Computed values

## the reaction RhH(PF3)* → Rh(PF3)* + H* on Si-terminated MnP-type RhSi(011) (axes b < a < c)
harmonic transition-state theory on optB88-vdW//rev-vdW-DF2 results
remark: the same calculation in rev-vdW-DF2 missed its lab check on barriers
log10 of the rate constant of the forward reaction in s⁻¹ at 200 °C: 5.9
log10 of the rate constant of the forward reaction in s⁻¹ at 300 °C: 7.1
log10 of the rate constant of the forward reaction in s⁻¹ at 400 °C: 8.0
base-10 logarithm of the per-site reverse rate constant in s⁻¹ at 300 °C and unit coverages: 8.2

## Ge (space group Fd-3m), (111) cleavage through a layer of interstitial H, H areal density 7.16 nm⁻², i.e. 1 per 2D primitive cell, uncharged cell, interlayer spacing 2.46 Å at the cut
r²SCAN results
remark: not checked against measurements; the guests' form in the crystal is probably only metastable
rigid ΔW_sep per H atom (doped minus pure crystal): -1.64 eV

## reaction Al(CH3CH(CH2)CH3)2(Cp)* → Al(CH3CH(CH2)CH3)2* + (Cp)* on Al-terminated Al3Ta(110)
rev-vdW-DF2 results
remark: this method missed its lab check; the barrier may be too low, as DFT didn't follow the whole path
intrinsic activation energy of the surface step, from the adsorbed reactant: 0.14 eV
E_a,app (from the gas-phase reactant): -0.96 eV

## PdSn3 (space group Cmce), relaxed using the r2SCAN functional, b the shortest axis and a the longest
r2SCAN + Boltzmann transport with a constant relaxation time results
remark: this method missed its lab check on Hall coefficients for a constant mean free path
low-field ordinary Hall constant at 295 K for a field applied along the a direction (positive if hole-like): -6.92 ×10⁻¹⁰ m³/C
weak-field ordinary Hall coefficient at 295 K with the magnetic field along the b axis: 1.17 ×10⁻¹⁰ m³/C
weak-field ordinary Hall constant at 295 K for a c-axis field (positive if hole-like): -1.31 ×10⁻¹⁰ m³/C
ordinary R_H at 295 K (low-field limit, directional average, negative if electron-like): -2.35 ×10⁻¹⁰ m³/C

## amorphous SiO2 with 4.1×10¹⁴ OH/cm², reaction Mo(CO)6 → Mo(CO)5* + CO at a full inhibitor layer of butyltrihydroxysilane (bound by Si(nBu)(OH)3 + H* → SiC4H11O2* + H2O; 2.8 per nm²), 1.45 nm² supercell, gas pressure 10 Pa
transition-state theory on rev-vdW-DF2//r2SCAN+rVV10 results
remark: not checked against measurements; from a constrained structure, not a true saddle; one patch of a glass that a learned potential made; the slab has a lower form; with estimated vibrations
lg(r_net / s⁻¹) per site, competing pathways excluded, T = 150 °C: -19.4
lg(r_net / s⁻¹) per site, competing pathways excluded, T = 250 °C: -15.5
lg(r_net / s⁻¹) per site, competing pathways excluded, T = 350 °C: -12.9

## the reaction CH2NH* → CH2* + NH* on Ni/Si-terminated NiSi(111)
harmonic transition-state theory on RPBE//rev-vdW-DF2 results
log10 of the rate constant of the forward reaction in s⁻¹ at 200 °C: 2.6
log10 of the rate constant of the forward reaction in s⁻¹ at 300 °C: 4.6
log10 of the rate constant of the forward reaction in s⁻¹ at 400 °C: 6.0
base-10 logarithm of the per-site reverse rate constant in s⁻¹ at 300 °C and unit coverages: 1.5
log₁₀ of the surface reaction probability per collision from the gas phase at 300 °C: -0.1

## Si(100)-(2×1), with one H on each dimer atom, etch step H2O2(g) → H2O (near the surface, with no covalent bond to it) + O (on its neighbour Si and the site's own Si), with the surface's Si-Si (the named bond) parted (the first reaction of H2O2 near the Si-Si back bond of (*Si)2SiF2; once the site has reacted with 1 HF), 1.18 nm² cell
HSE06-D3(BJ)//r2SCAN+rVV10 with a ωB97M-V cluster correction results
remark: r2SCAN+rVV10 missed its lab check on barriers; another bond may react more easily
activation energy from the adsorbed state: 1.08 eV
energy of the transition state relative to the isolated reactants: 0.78 eV
reverse activation energy: 6.51 eV
overall activation barrier (maximum energy increase from any state to a subsequent one): 1.08 eV

## single O atom inserted into amorphous MoN, in one cell, at the most stable site, with nearby atoms Mo 2.10, Mo 2.12, Mo 2.21, Mo 2.25, Mo 2.37 Å away, without zero-point energy
r²SCAN results
remark: not checked against measurements; a most stable site has a host atom moved to another place, and a lower one may have been missed; a learned potential made the glass
absorption energy per atom at the most stable site relative to triplet-state O2 gas: -3.11 eV

## third transition state in the aqueous cleavage of the In-O bond of In(OH)2(H2O)-OZn(OH)(H2O)2 (a cluster model of an oxide of In, Ga, Zn or Sn, such as IGZO or ITO) by HCl, 3 further explicit waters, etchant at 1 mol/L, its parts already together, a path on which the metal first binds the new group; at this point: In-O breaks
B3LYP-D4/C-PCM results
r(In–O_leaving): 3.134 angstrom
unsigned wavenumber of the imaginary mode: 82 cm⁻¹

## monoclinic HfO2, F interstitial (F_i), spin magnetic moments of 2 and 1 μB in charge states +1 and 0, respectively, metastable in charge state 0
r²SCAN results
remark: the same atoms are lower as another defect; one charge would lose its carrier to a band; from an extrapolated curve; such values missed their lab check
ΔE_rel at q = +1, initial geometry q = 0: 0.93 eV
dimensionless Huang–Rhys coupling constant S for the defect relaxing in charge state +1 from its charge 0 geometry: 31

## the gas-phase reaction RhCl3 + SiH4 → RhHCl2 + SiH3Cl
CCSD(T)//PBE0-D3(BJ) results
remark: not checked against measurements; a ground state's spin is unsure; a large T1 diagnostic; the program warned about an electronic state
reaction enthalpy change, ΔH_rxn (298 K): -69.0 kJ/mol

## clean Ge0.875Sn0.125(001)-(2×1) strained to Ge (−1.9%), reaction SiH2Cl2(g) → SiHCl2* + H* (dissociative adsorption) at the two atoms of one dimer (bare Ge and bare Ge), cell cross-section 2.56 nm² parallel to the surface
RPBE//r2SCAN+rVV10 results
remark: not checked against measurements; one random arrangement of the alloy
E_ads before reaction (negative = bound): 0.25 eV
reaction energy relative to the separated reactants: -0.78 eV

## 2H-MoS2 (space group P6_3/mmc), O substituting for S (O_S), 2H polytype, at the measured lattice, charge 0, atom: S with 3 Mo at 2.39 to 2.40 Å, 4.1 Å from the defect
r²SCAN results
ground-state Bader charge of S: -0.63 e
change in S Bader charge relative to the perfect crystal: 0.00 e

## bare WC(0001), ending in W, reaction MoCl5 → MoCl4* + Cl* at a full inhibitor layer of aniline (bound by aniline → C6H6N* + ½ H2; 3.4 per nm²), 0.88 nm² supercell, gas pressure 10 Pa
transition-state theory on optB88-vdW//r2SCAN+rVV10 results
remark: not checked against measurements; each molecule is taken to wait as the bound ion; from a constrained structure, not a true saddle; the adsorbed precursor is ionized, so this holds only at about one per cell; the top may be a constrained point on the way into the layer; with estimated vibrations
Arrhenius activation energy E_a with the adsorbed state as initial state, T = 400 °C: 0.91 eV
log10 of the first-order rate constant for reaction of the adsorbed species, in s⁻¹, at 400 °C: 4.2

## single gas-phase pair of neutral In and W atoms, lowest potential curve found, separated-atom asymptote set to zero
scalar-relativistic PBE0 results
remark: not checked against measurements
energy relative to the separated atoms at R = 0.9 Å: 434.8 eV
energy relative to the separated atoms at R = 1 Å: 272.8 eV

## Mo3Si (space group Pm-3n), Mo–vacancy pair on the Si sublattice
r²SCAN results
remark: this method missed its lab check on diffusion in compounds
migration barrier: 4.01 eV
activation energy for diffusion (formation + migration), stoichiometric crystal at 300 °C: 8.95 eV
migration energy referenced to the lowest-energy metastable state on the migration path: 3.39 eV